Computed values

Crystal, Space group, Method, Remark, Result
kesterite Cu2ZnSnS4, -, r2SCAN + SOC, "The undoped crystal's own electrons and holes change the coefficient by 10 μV/K or more up to 10¹⁸ per cm³ at 600 K and up to 10¹⁹ at 900 K, and the second set's often at heavier doping and lower temperature too. Those values, of which some even have their sign reversed, hang on the gap, and on giving electrons and holes the same relaxation time. r2SCAN usually makes a gap too narrow. HSE06 gives these bands a gap of 1.32 eV", Seebeck coefficient α at 300 K without doping -575 uV/K; Seebeck coefficient α at 600 K without doping -266 uV/K; Seebeck coefficient α at 900 K without doping -166 uV/K
Mo2Te3Se, P3m1, HSE06 + SOC, -, undoped a-axis Seebeck coefficient at 600 K -221 uV/K; undoped a-axis Seebeck coefficient at 900 K -139 uV/K; intrinsic c-axis thermopower at 600 K -904 uV/K; intrinsic c-axis thermopower at 900 K -725 uV/K
ZnP, Pbca, HSE06 + SOC, -, "undoped a-axis Seebeck coefficient at 900 K -89 uV/K; Sb (undoped, 900 K) -480 uV/K; intrinsic c-axis thermopower at 900 K 72 uV/K"
K2Au2P2Se6, C2/m, HSE06 + SOC, -, intrinsic Seebeck coefficient along the direction of highest electrical conductivity at 900 K -529 uV/K; Seebeck coefficient S of the undoped material at 900 K along the axis of second-highest conductivity -671 uV/K; intrinsic thermopower along the third most conductive direction at 900 K -338 uV/K
BiGaSe3, Ama2, HSE06 + SOC, -, "undoped a-axis Seebeck coefficient at 900 K -34 uV/K; Sb (undoped, 900 K) -665 uV/K; intrinsic c-axis thermopower at 900 K -313 uV/K"
DyPt3B, P4mm, HSE06, -, undoped a-axis Seebeck coefficient at 300 K 4 uV/K; undoped a-axis Seebeck coefficient at 600 K 6 uV/K; undoped a-axis Seebeck coefficient at 900 K 8 uV/K; intrinsic c-axis thermopower at 300 K -1 uV/K; intrinsic c-axis thermopower at 600 K -3 uV/K; intrinsic c-axis thermopower at 900 K -5 uV/K
HoAuSn, F-43m, HSE06, -, Seebeck coefficient α at 300 K without doping 3 uV/K; Seebeck coefficient α at 600 K without doping -5 uV/K; Seebeck coefficient α at 900 K without doping -5 uV/K
cubic CsSnCl3, Pm-3m, HSE06 + SOC, -, Seebeck coefficient α at 600 K without doping 297 uV/K; Seebeck coefficient α at 900 K without doping 222 uV/K
half-Heusler ThNiSn, -, r2SCAN + SOC, "The undoped crystal's own electrons and holes change the coefficient by 10 μV/K or more up to 10¹⁹ per cm³ at 300 K, up to 10²⁰ at 600 K and up to 10²⁰ at 900 K, and the second set's often at heavier doping and lower temperature too. Those values, of which some even have their sign reversed, hang on the gap, and on giving electrons and holes the same relaxation time. HSE06 gives these bands a gap of 0.20 eV", Seebeck coefficient α at 300 K without doping -19 uV/K; Seebeck coefficient α at 600 K without doping -21 uV/K; Seebeck coefficient α at 900 K without doping -27 uV/K
half-Heusler HoPtSb, -, r2SCAN + SOC, "The undoped crystal's own electrons and holes change the coefficient by 10 μV/K or more up to 10¹⁹ per cm³ at 600 K and up to 10¹⁹ at 900 K, and the second set's often at heavier doping and lower temperature too. Those values hang on the gap, and on giving electrons and holes the same relaxation time. In the DFT code and without spin-orbit coupling, HSE06 gives these bands a gap of 0.74 eV", Seebeck coefficient α at 300 K without doping -162 uV/K; Seebeck coefficient α at 600 K without doping -33 uV/K; Seebeck coefficient α at 900 K without doping 20 uV/K
Sc2OSe2, C2/m, r2SCAN + SOC, -, intrinsic Seebeck coefficient along the direction of highest electrical conductivity at 900 K 206 uV/K; Seebeck coefficient S of the undoped material at 900 K along the axis of second-highest conductivity -359 uV/K; intrinsic thermopower along the third most conductive direction at 900 K 563 uV/K
ScGeSe3, Cmc21, HSE06 + SOC, -, intrinsic c-axis thermopower at 300 K 2 uV/K; intrinsic c-axis thermopower at 600 K 2 uV/K; intrinsic c-axis thermopower at 900 K 1 uV/K